Calculated properties

trigonal ordered Ga0.5Al0.5P (P3m1), In at the Al position (site 3 of 4), sublattice concentration 1/16
functional: DFT-LDA
remark: doubtful: it includes the strain energy of another functional's geometry
substitution energy: 0.99 eV

monoclinic ordered W0.25Mo0.75S0.25Se1.75 (Pm), Sb at the Mo position (site 1 of 3), sublattice concentration 1/12
functional: r2SCAN meta-GGA
remark: doubtful: it includes the strain energy of another functional's geometry
substitution energy: 4.68 eV

tetragonal Zr2PdCu3In2 (P-4m2), Zn at the In position, sublattice concentration 1/8
functional: PET-OMat-S (machine-learned potential)
substitution energy: 0.10 eV

Y2AgZn3Ga4 (P-4m2), Cd substituting for Zn (4-fold site), 1 in 12
functional: GGA-PBEsol
substitution energy: 0.24 eV

Tl2Pt2O7 pyrochlore, Cd at the Tl position, sublattice concentration 1/8
functional: GGA-PBEsol
substitution energy: -0.05 eV

scandium aluminate perovskite (Pnma), Lu at the Sc position, sublattice concentration 1/8
functional: HSE06 hybrid DFT
remark: doubtful: it includes the strain energy of another functional's geometry
substitution energy: 0.13 eV

rhombohedral Ca3Cu4 (R-3), Ag at the Cu position (site 1 of 3), sublattice concentration 1/16
functional: GGA-PBEsol
substitution energy: -0.35 eV

orthorhombic In4Ga2PAs5 (Pmm2), Si at the As position (site 3 of 5), sublattice concentration 1/10
functional: SG4
remark: doubtful: it includes the strain energy of another functional's geometry
substitution energy: 1.34 eV

Mg8SiSn3 (Pm-3m), Ga substituting for Sn, 1 in 6
functional: GGA-PBEsol
substitution energy: 0.43 eV

η-Fe5Si3, Ti at the Fe position (15-fold site), sublattice concentration 1/20
functional: r²SCAN+rVV10
substitution energy: -1.24 eV

cubic boron arsenide, Au at the B position, sublattice concentration 1/27
functional: HSE06 hybrid DFT
remark: doubtful: it includes the strain energy of another functional's geometry
substitution energy: 4.03 eV

rhombohedral PdNi2Si4 (R-3m), Al at the Si position (9-fold site), sublattice concentration 1/16
functional: GGA-PBEsol
substitution energy: -0.31 eV

CuAlS2 (P-4m2), Zn substituting for Cu, 1 in 16
functional: HSE06 hybrid DFT
remark: doubtful: it includes the strain energy of another functional's geometry
substitution energy: 1.65 eV

TiRhCu4 (F-43m), Nb substituting for Ti, 1 in 4
functional: optB88-vdW
remark: doubtful: it includes the strain energy of another functional's geometry
substitution energy: 0.34 eV

cubic ScHfRuCo (F-43m), Ni at the Co position, sublattice concentration 1/8
functional: r2SCAN meta-GGA
remark: doubtful: the cells may be in different spin or electronic states, so their differences needn't come from the stated change
substitution energy: -1.19 eV

Na2CdSTe (P3m1), Al substituting for Cd, 1 in 9
functional: PBEsol+D3(BJ)
remark: doubtful: it includes the strain energy of another functional's geometry
substitution energy: 0.73 eV

Y2C3N6 (C2/m), Ga substituting for C (site 1 of 2), 1 in 9
functional: r2SCAN meta-GGA
substitution energy: 3.58 eV

tetragonal Ba2CaAu (P4/mmm), Zn at the Au position, sublattice concentration 1/8
functional: PET-OMat-S (machine-learned potential)
substitution energy: 1.08 eV

rhombohedral ordered Ga0.8Al0.2As0.2Sb0.8 (R3m), In at the Al position, sublattice concentration 1/4
functional: DFT-LDA
remark: doubtful: it includes the strain energy of another functional's geometry
substitution energy: 0.35 eV

tetragonal ScNbAs (P4/nmm), Zr at the Sc position, sublattice concentration 1/8
functional: GGA-PBEsol
substitution energy: 0.01 eV

tetragonal SrCuF4 (I4/mcm), Cl at the F position, sublattice concentration 1/16
functional: HSE06 hybrid DFT
substitution energy: 2.46 eV

monoclinic ordered GaP0.375As0.625 (Cm), Se at the P position (site 3 of 3), sublattice concentration 1/6
functional: GGA-PBEsol
remark: doubtful
substitution energy: 0.47 eV

hexagonal GaSe (gallium selenide) (P-6m2), Be at the Se position (site 1 of 2), sublattice concentration 1/16
functional: optB86b-vdW
remark: doubtful: it includes the strain energy of another functional's geometry
substitution energy: 3.71 eV

orthorhombic Sc2TiO5 (Cmc2_1), Hf at the Sc position (site 1 of 2), sublattice concentration 1/12
functional: r2SCAN meta-GGA
remark: doubtful
substitution energy: 0.67 eV